Simulation summary

A Ga atom (bonded to 4 O; 2.65 Å from the defect) at interstitial H (charge -1; as H on metal; nearest metals Ga at 1.5 Å, Ga at 2.7 Å, Ga at 2.8 Å, Ga at 3.2 Å and Zn at 3.3 Å) in InGaZnO4 in a low-density amorphous state at 5.53 g/cm³ was studied in r²SCAN (remark: such values missed their lab check; a learned potential made the glass; usually not the lowest form at this charge; includes a lasting rearrangement of the glass), where its C_Q(⁷¹Ga) equals -21.3 MHz and its quadrupolar asymmetry parameter η_Q equals 0.55.
Ru_4/TiO2(110) (rutile, clean surface) (lowest-energy isomer identified, without surface reaction) was studied in HSE06+D3(BJ)//r2SCAN+rVV10 (remark: the same calculation in r2SCAN+rVV10 missed its lab check; the intact adatom is only metastable; depends on the slab's thickness), where its energy gain per atom on clustering of isolated adatoms (positive if clustering is favorable) equals 1.20 eV.
Within r2SCAN+rVV10, the reaction SiHCl3(g) → SiCl3* + H* (dissociative adsorption) at the two atoms of one dimer (bare Ge and bare Ge) on otherwise Cl-covered Ge(001)-2×1 (2.56 nm² cell) (remark: this method missed its lab check on barriers) is found to have an activation energy from the adsorbed state of 1.00 eV, an energy of the transition state above the separated reactants of 0.32 eV, an activation energy of the reverse reaction of 1.93 eV and an E_a,overall (largest energy increase from any state to a later one) of 1.00 eV.
Within a mean-field microkinetic model on rev-vdW-DF2 (worse than guessing on published processes), non-plasma ALD of iridium on (211)-oriented iridium with O3 dosed after each (MeCp)Ir(CHD) pulse (doses: 10 Pa for 2 s then 100 Pa for 10 s, with 5 s purges, chd: 1,3-cyclohexadiene) (remark: this model missed its lab check; every site acts as a step edge in the model; the precursor already loosens a ligand as it lands; the model has no sink for the precursor's carbon, so any that stays limits growth; crowding rests on a rough rule; saturation is unsure, as dense layers rebuild the surface; by-products leave only because the model's crowding weakens their binding; unlimited, CVD-like growth from an endless supply of gas, with solid IrO2 favoured; not yet steady) is found to have a net GPC (Ir, 200 °C) of 0.40 atoms/nm².
Within DD-r2SCAN + one-dimensional multiphonon theory with HSE06 coupling, a pair made of a vacancy on the N sublattice and a B substitutional on Al in aluminum nitride (net spin moment: 1 μB for charge +2, 0 μB for charge +1) (remark: depends on where the coupling is taken; such values missed their lab check badly, and real capture can be far faster) is found to have a hole-capture cross section of the +1 charge state at 300 K, direct multiphonon process of 1.9e-20 cm².
Within HSE06 on r2SCAN geometries, an O atom (bonded to 2 In and 2 Zn; 3.44 Å from the defect) at an O vacancy (charge 0; the missing O was bonded to 2 Ga and 1 Zn; nearest metals Ga at 1.3 Å, Zn at 1.9 Å, Ga at 2.7 Å, Zn at 2.8 Å and In at 3.4 Å) in a-InGaZnO (In:Ga:Zn = 2:1:2) (remark: such values missed their lab check; a learned potential made the glass; includes a lasting rearrangement of the glass) is found to have a ¹⁷O quadrupolar coupling constant C_Q of -2.53 MHz.
Within HSE, a pair made of a Si substitutional on Zr and a N substitutional on O in monoclinic zirconia [P2_1/c] (charge +2, spin 1/2, on the O site with 3 Zr at a mean 2.09 Å, about C1 symmetry, nucleus: Zr with 7 O at 2.04 to 2.33 Å, 4.4 Å from the atom with the most spin) (remark: the isotropic part is numerically unsure by about 3 MHz; the isotropic part lacks core polarization) is found to have a ⁹¹Zr isotropic hyperfine coupling constant of -3.87 MHz.
the reaction SiFCH3* → SiCH3* + F* on Si-terminated HfSi(210) (axes b < c < a) was studied in optB88-vdW//rev-vdW-DF2 (remark: the same calculation in rev-vdW-DF2 missed its lab check), where its E_a from the adsorbed reactant equals 0.14 eV.
Within optB86b-vdW on r2SCAN geometries, a Mo substitutional on Ta in tantalum nitride [P-62m] (lowest-energy inequivalent site) (remark: not checked against measurements; may not be converged with the cell's size) is found to have a defect formation energy of dissolved Mo, chemical potentials fixed by bulk Mo and bulk Ta of 1.66 eV.
The reaction F(g) → F(surface) on initially unpassivated HfN(100) with fluorine adsorbed to an areal density of 19.6 atoms/nm² (0.81 nm² supercell) was studied in r2SCAN+rVV10 (remark: not checked against measurements; a rebuilt layer, which a real surface needn't reach; the slab may be too thin), where its avg. reaction energy, zero to current coverage equals -5.72 eV.
Sc diffusing by the vacancy mechanism in niobium [Im-3m] (Nb-site substitutional–vacancy pair, vacancy also on the Nb site) was studied in r²SCAN (remark: this method missed its lab check on differences between solutes), where its E_a for diffusion, equilibrium c_v equals 2.96 eV and its E_a for diffusion at constant c_v equals 0.17 eV.
Within DD-r2SCAN, a pair made of a vacancy on the O sublattice and a La substitutional on Hf in ordered Hf0.5Zr0.5O2 [Pc] (chemically ordered alloy, most stable configuration at every charge state) (remark: not checked against measurements) is found to have an ε(+/0) − E_v of 4.25 eV, a dε(+1/0)/dP, referenced to the VBM of 3 meV/GPa and a pressure coefficient of E_C − ε(+1/0) of 11 meV/GPa.
A pair made of a vacancy on the Al sublattice and a Hf substitutional on Al in sapphire (alumina) (charge -3, spin 1/2, about C1 symmetry, nucleus: O with 3 Al at 1.84 to 1.91 Å and 1 Hf at 2.11 Å, 2.11 Å from the atom with the most spin) was studied in DD-PBE0 on HSE06 geometries, where its Fermi contact hyperfine coupling a_iso of ¹⁷O equals 1.92 MHz, its anisotropic ¹⁷O hyperfine coupling constant b (A∥ = a + 2b) equals -5.70 MHz, its e²qQ/h for ¹⁷O equals 2.66 MHz and its spin density integrated over the atom's Voronoi cell equals 0.072 electrons.
Within rev-vdW-DF2, the reaction H2O2* → OOH* + H* on Mo(110) precovered with 1.7 PhEt per nm² (1.75 nm² cell, PhEt: ethylbenzene) (remark: this method missed its lab check on clean surfaces' barriers; the search may have missed a lower arrangement of the layer; only an estimate, as no saddle converged; a reactant or product has no intact minimum) is found to have a transition-state energy relative to the gas-phase reactant of -0.66 eV.
Within RPBE, tungsten carbide [P-6m2] (WC structure, sheared on the (11-20) plane in the [0001] direction, all other stresses zero) is found to have a shear component of the Cauchy stress at an imposed shear strain of 21% of 38.2 GPa and a shear component of the Cauchy stress at an imposed shear strain of 24.5% of 37.4 GPa.
The reaction O-H* + O-SiH2(NEt2)* → (O)2SiH2* + HNEt2 (later ligand exchange; following O-H* + SiH2(NEt2)2 → O-SiH2(NEt2)* + HNEt2; the grafted Si is bonded to one O of the surface) on hydroxylated m-HfO2(001) slab carrying 7.6 bridging OH groups per square nanometre (cell area 1.06 nm²) was studied in r2SCAN+rVV10, where its Δμ_z per cell (z outward, surface after the step minus surface before, any gaseous product removed) equals -0.28 e Å.
An O atom (neighbours Ga at 1.80 Å (which has 4 O), Ga at 1.83 Å (4 O), Zn at 2.14 Å (3 O); 3.13 Å from the defect) at interstitial H (charge -1; as H on metal; nearest metals Zn at 1.6 Å, Zn at 1.8 Å, Zn at 3.1 Å, Zn at 3.2 Å and Ga at 3.3 Å) in amorphous Ga-Zn-O with Ga:Zn = 1:5 was studied in HSE06 ΔSCF on r2SCAN geometries (remark: not checked against measurements; a learned potential made the glass; usually not the lowest form at this charge; without the cell's charged background, about 0.2 eV higher per unit of positive charge), where its O 1s chemical shift in binding energy, referenced to the average of all O sites in the defect-free film equals 0.11 eV.
the reaction Ru(EtCp)(dmpd)* → Ru(cyclo[C(CHCH3)CHCHCHCH])(dmpd)* + H* on Ru(0001) precovered with 7.5 CO per nm² (1.59 nm² cell, dmpd: 2,4-dimethylpentadienyl) was studied in rev-vdW-DF2 (remark: this method missed its lab check on clean surfaces' barriers; any barrier to entering the layer is left out), where its transition-state energy relative to the gas-phase reactant equals -1.57 eV.
An ordered monolayer of the phosphonic acid C10H6F17O3P (R-PO(OH)2 → RPO3* + H2, R = 1H,1H,2H,2H-perfluorodecyl) on bare Co(0001) surface (grafting density 3.17 molecules/nm², 1 per simulation cell) was studied in optB88-vdW on rev-vdW-DF2 geometries (remark: not checked against measurements; noisy by about 0.05 eV), where its work function of the surface without the monolayer equals 5.24 eV.
Interstitial Pd in cubic La2O3 [Ia-3] (in the growth that favours it most, with chemical potentials relative to the elements of 0 eV for Pd) was studied in r2SCAN with HSE06 band edges (remark: a lower state may be missing; the defect may not keep this charge in a larger cell; not checked against measurements), where its formation energy at the VBM for charge state -4 equals 20.07 eV.
Within r2SCAN+rVV10, the reaction Hf-N + H2 → Hf-H + H-N of one molecule with one Hf-N bond in amorphous Hf2Si2O5N2 (at one 2.05 Å bond picked for a low transition state, with the attacked Hf bonded to 4 O and 1 N, and the leaving N to 1 Si and 2 Hf at angles of 99° and 122° to the bond) (remark: barely checked against measurements; a learned potential made the glass; probably about 0.2 eV too low, to judge by coupled cluster on molecules; the search is unsure in glasses with a metal; the attacked bond doesn't fully break) is found to have an E_TS (vs. free gas + empty glass) of 0.66 eV and a barrier height from the molecule's lowest-energy configuration adjacent to the bond of 0.23 eV.
Si_C near the 4H-SiC(1-100)/SiO2 interface (4H-SiC side of interface 2, depth 2.1 Å, site with 4 Si neighbors) was studied in r²SCAN (remark: one site in one model; includes a wider rearrangement of the stack; its rebonding leaves an atom further out short of a bond; not converged with the cell's size; its depth differs with its charge; the same calculation in HSE06 missed its lab check), where its effective correlation energy U_eff at charge state +3 equals -0.34 eV.
An H atom (of a hydroxyl; nearest O at 1.023 and 1.45 Å; its O has Ga at 1.88 Å (which has 4 O), Zn at 2.15 Å (5 O), In at 2.32 Å (6 O)) at interstitial H (charge +1; as a hydroxyl; nearest metals In at 2.5 Å, Ga at 2.6 Å, Zn at 2.6 Å, In at 2.6 Å and In at 2.7 Å) in amorphous In-Ga-Zn oxide (In:Ga:Zn = 3:1:1) was studied in r²SCAN (remark: such values missed their lab check, which had only other elements; a learned potential made the glass), where its C_Q (e²qQ/h) of ²H equals 0.141 MHz and its quadrupolar asymmetry parameter η_Q equals 0.04.
Within r2SCAN+rVV10, the reaction O-GaCl2* + H2O → O-GaCl(OH)* + HCl (co-reactant's ligand exchange; following O-H* + GaCl3 → O-GaCl2* + HCl; the grafted Ga is bonded to one O and one OH of the surface) on α-cristobalite SiO2(101) with 4.9 single silanols per nm² (1.63 nm² cell) (remark: this method missed its lab check on barriers; a higher saddle may lie on the way) is found to have an activation energy from the adsorbed state of 1.34 eV, a ΔE_TS (vs. separated reactants) of 0.37 eV, an activation barrier for the reverse reaction, starting from the adsorbed products of 0.14 eV and an overall energy barrier including desorption (largest rise from any state to a subsequent one) of 1.44 eV.